Formula	Case	Method	Remark	Eb (positive if bound) vs. interstitial H 5.5 Å into amorphous La2O3, EF at mid-gap of amorphous La2O3 [eV]
O vacancy with added H near the amorphous La2O3/amorphous SiO2 interface	a-La2O3 side of interface 1, d = 6.1 Å	HSE06 hybrid DFT	one site in one model; a nearby site is lower; a lower state of another sort isn't counted; a lower structure may be missing; the passivant doesn't stay bonded at the defect; binding against interstitial H probably comes from the glass's unlike sites, not an attraction; its depth differs with its charge; includes a wider rearrangement of the stack; not checked against measurements	0.33